Calculated properties

[GW (G0W0 from PBE)] 1T-Se2Sn: theoretical Eg (direct) = 1.385 eV [observed: smallest direct gap 1.97 eV (CdI2 type, single crystal, 77 K, allowed direct transitions, optical absorption edge)]
[r²SCAN] Ga5N6Y (Cm): theoretical Eg (direct) = 2.336 eV